Simulation summary

Zr8Pt2AgAu (space group I4/mmm, tetragonal), under biaxial strain of -1.6% in the (100) plane by DFT-LDA → calculated bandgap 0.00 eV
MgZnSe2 (space group R3m, rhombohedral), under biaxial strain of -1.2% in the (0001) plane by DFT (PBEsol) → calculated bandgap 1.60 eV
CaFeCoP2 (space group I-4m2, tetragonal), same cell size and shape as BaFeCoP2 by HSE12s → calculated bandgap 0.00 eV
MgYScPt2 (space group I-4m2, tetragonal), under biaxial strain of +0.5% in the (001) plane by optB88-vdW → calculated bandgap 0.00 eV
In4AlAs2NSb2 (space group Cm, monoclinic) by GAM → calculated bandgap 0.00 eV
NaLi2Zr3Rh3Sn3 (space group Imm2), at 6 GPa by AK13 → calculated bandgap 1.48 eV
Ti2Bi5O12 (space group C2/m, monoclinic) by DFT (PBEsol) → calculated bandgap 0.00 eV
ScHfRuPt (space group F-43m, cubic) by HSE06 hybrid DFT → calculated bandgap 0.00 eV
Mg3Zn2S5 (space group C2/m) by r²SCANh → calculated bandgap 2.32 eV
Ga5N4P (space group Imm2, orthorhombic) by evGW0@r²SCAN → calculated bandgap 1.11 eV
Y3Sc2GaN6 (space group C2/m) by DD-PBE0 → calculated bandgap 1.20 eV
ScZnRhO4 (space group Imma) by evGW0@r²SCAN → calculated bandgap 2.48 eV
Sc3IrGaAl2Ge2 (space group Amm2, orthorhombic) by HSE06 hybrid DFT → calculated bandgap 0.00 eV
Cu4AlGaS6 (space group Cm, monoclinic) by DFT-LDA → calculated bandgap 0.00 eV
Ca6SnO8 (space group Fm-3m), at 1.5 GPa by r²SCAN+D3(BJ) → calculated bandgap 3.93 eV
Cu2CaSnSSe3 (space group Cm) by HSE06 hybrid DFT → calculated bandgap 1.60 eV
Nb2Os (space group P-3m1) by HSE12s → calculated bandgap 0.00 eV
chalcopyrite copper aluminium ditelluride by HSE06 hybrid DFT → calculated bandgap 2.22 eV [observed: band gap 2.06 eV (approximate)]
Pb4Se2TeS (space group Cm, monoclinic) by GAM → calculated bandgap 1.08 eV
CdZnS2 (space group P3m1) by evGW@r²SCAN → calculated bandgap 2.95 eV
Pd6CuAu2Zn3 (space group Cmmm, orthorhombic) by HSE12+SOC → calculated bandgap 0.00 eV
MnP-type vanadium(II) sulfide by HSE06 hybrid DFT → calculated bandgap 0.00 eV
BaCdGe (space group P63/mmc) by HSE06 hybrid DFT → calculated bandgap 0.00 eV
InGa5As6 (space group P31m, trigonal), uniaxial strain ε = +3% along [11-20] by DD-RSH-CAM → calculated bandgap 0.80 eV